Task: estimate the harmonic transition-state theory on optB88-vdW//rev-vdW-DF2 result for the reaction Mo(C6H6)2* → Mo(cyclo[CCHCHCHCHCH])(C6H6)* + H* on Mo(321) precovered with 1.2 C6H6 per nm² (1.67 nm² cell) (remark: the same calculation in rev-vdW-DF2 missed its lab check on clean surfaces' barriers; DFT didn't follow the whole path; may be too fast, as any rise to the separated fragments isn't counted).
Answer: log₁₀ of the reaction probability per gas-surface collision at 300 °C, without blocking by the layer 0.0

Q: What does RPBE on rescaled r2SCAN geometries give for cleavage through a sheet of Y on Rh sites in the (111) plane of Rh in Fm-3m (4.0 Y per nm² or 1 per 4 primitive cells of the plane, neutral cell, cut between atomic planes 2.19 Å apart) (remark: not checked against measurements; may be of another magnetic state)?
A: The relaxed W_sep (total for the two surfaces) is 2.94 J m-2.

Task: estimate the r2SCAN result for interstitial Rh in amorphous HfAl2O5 (q = +2, ensemble mean over amorphous models, lowest-energy site in each) (remark: this method missed its lab check; a learned potential made the glass).
Answer: nearest-neighbour distance from Rh 2.02 angstrom

Q: What does HSE06 ΔSCF on r2SCAN+rVV10 geometries give for a Zr atom (in C6H18N3Zr; bonded to 3 N, and to 3 O of the surface) of the adsorbed product of the step O-H* + Zr(NMe2)4 → O-Zr(NMe2)3* + HNMe2 on hydroxylated anatase TiO2(001), with 4.7 terminal OH per nm² (coverage 0.78 per nm²) (remark: its lab check passed, but had no case like this; the real surface's full reconstruction is left out; its calibration, in a metal, may not carry over; the product may have lower forms; less sure for a transition metal in a compound)?
A: The BE(Zr 3d5/2) relative to E_vac of the surface prior to adsorption (single-line experimental calibration) is 186.69 eV.